formula & case & functional & remark & stable charge with the Fermi level at the VBM of 4H-SiC [e] & stable charge with the Fermi level at the CBM of 4H-SiC [e] \\
\hline
C vacancy (V_C) near the interface of SiO$_2$ with the polar basal faces of 4H-SiC & 4H-SiC(000$\bar{1}$) C face against SiO$_2$, interface 2, 3.1 Å into the 4H-SiC, 4 Si nearest neighbours & DFT (r2SCAN) & one site in one model; shallow levels aren't counted; the carrier is trapped on other atoms nearby & 2 & -2 \\